Computed values

Ni5Pd (R32) by SevenNet-l3i5 (machine-learned potential) -> lowest optical phonon at the zone centre (negative if imaginary) 114.1 cm⁻¹
full-Heusler Ru2SnZr by optPBE-vdW -> lowest optical phonon at the zone centre (negative if imaginary) 177.2 cm⁻¹
AsIn4PSb2 (Pmm2) by DFT-r2SCAN -> lowest optical phonon at the zone centre (negative if imaginary) 37.00 cm⁻¹
Na2MgSiTe4 (I-42m) by DFT-r2SCAN -> lowest optical phonon at the zone centre (negative if imaginary) 53.81 cm⁻¹
AlCo2Si2 (P-3m1) by HSE12s -> lowest optical phonon at the zone centre (negative if imaginary) 239.6 cm⁻¹
AsBaBrMg (P4/nmm) by vdW-DF2 -> lowest optical phonon at the zone centre (negative if imaginary) 39.08 cm⁻¹
Ba3Ti2O7 (I4/mmm) by r2SCAN+D3(BJ)-ATM -> lowest optical phonon at the zone centre (negative if imaginary) -148.7 cm⁻¹, mean electronic relative permittivity 5.156, long-wavelength refractive index (mean over directions) 2.271
BaCu4P2 (Cmmm) by MACE-MPA-0 (machine-learned potential) -> lowest optical phonon at the zone centre (negative if imaginary) 61.78 cm⁻¹